First-principles data

[vdW-DF3-opt2] monoclinic WCl4 (space group C2/m, No. 12): spin moment per W atom = 0.00 Bohr magnetons